Within r2SCAN+rVV10, InMgBr3 (No. 62) is found to have a ρ_calc of 4.47 g/cm³, a signed distance to the hull of all other phases (positive above) of 4 meV per atom and an E_coh per atom of 3.09 eV atom⁻¹.
Ga3AgAs2Se2 (No. 115) was studied in a fit to the RPA's screening (on r2SCAN's bands), where its screening wavenumber equals 1.20 Å⁻¹.